Computed values

Formula	Symmetry	Case	Functional	Remark	Incompressibility [GPa]
ordered K₀.₅Na₀.₅CuSe	P-3m1, No. 164	-	r²SCAN	-	41
HfMn2Co2Zn	P-4m2	2 + 2 superlattice	r²SCAN	doubtful	61
ordered Mg₀.₅Hg₀.₅S	I-42d, No. 122	-	PET-OMat-S (machine-learned potential)	-	52
YZn₂AlGa	P4/nmm, No. 129	superlattice with 1/1 periodicity	PET-MAD-S 1.6 (machine-learned potential)	-	84
TaFe₂Ni₂Zn	Imm2, No. 44	superlattice with 1/1 periodicity	MACE-MPA-0 (machine-learned potential)	-	190
VWC2	Imm2	-	PET-OMat-S (machine-learned potential)	-	331
Na₂TiAlTe₄	P-3m1, No. 164	superlattice with 1/1 periodicity	MACE-MPA-0 (machine-learned potential)	-	29
VW₂Si₃C₆	P3m1, No. 156	-	PET-MAD-S 1.6 (machine-learned potential)	-	225
Mg₂RuAg	P4/mmm, No. 123	-	HSE12s	-	100
RuWO4	P-421m	2 + 2 superlattice	PBEsol	-	291
CaAuZn	Pnma, No. 62	-	SevenNet-l3i5 (machine-learned potential)	-	55
Ta3Ga	Cmcm	-	PET-OMAD-S (machine-learned potential)	-	179
LaSc3P4	Cmmm	-	MACE-MPA-0 (machine-learned potential)	-	89
VWO₄	Pmn2₁, No. 31	superlattice with 2/2 periodicity	MACE-MPA-0 (machine-learned potential)	doubtful: it relaxed to a cell whose proportions differ from the given one's by over 8%	90
SrCuP	P-6m2	-	PBEsol	-	75
Cs₂LaScCd₂S₆	C2/m, No. 12	superlattice with 1/1 periodicity	PET-OMat-S (machine-learned potential)	-	24